Ba3SiO5 (P-43m), Al substituting for Si, 1 in 4 by LDA (remark: doubtful: it includes the strain energy of another functional's geometry) -> ΔE_sub 2.34 eV
Hf2PtSi2 (No. 127) by PET-OMat-S (machine-learned potential) -> cell volume per atom 16.5 Å3/atom
(110)-oriented BaSr4Ca8 surface (No. 12), 10.3 Å film by HSE12 (remark: doubtful: it includes the strain energy of another functional's geometry) -> E_surf 0.47 J m-2
ScMnFe4 (F-43m) by PBEsol+DMFT -> maximum PM-phase persistent d-shell moment 3.715 μB, largest instantaneous d-shell magnetic moment 3.838 μB
BaSi (Pnma), neutral Ba vacancy, 32-atom cell by PBEsol+D3 -> near-Fermi-level density of states (DOS, window half-width ≈ 0.4 eV) 0.492 states/eV per atom
(010)-oriented BaLaCuS3 surface (No. 11), 4.1 Å film by PBEsol -> E_surf 0.62 J m-2
(100)-oriented SrRhBi surface (No. 11), 10.9 Å film by PBEsol -> E_surf 0.51 J m-2
NaCaIrH6 (No. 216), neutral sodium vacancy defect, 72-atom cell by r2SCAN -> net spin magnetic moment per cell 1 μB, maximum atom-resolved spin moment 0.095 μB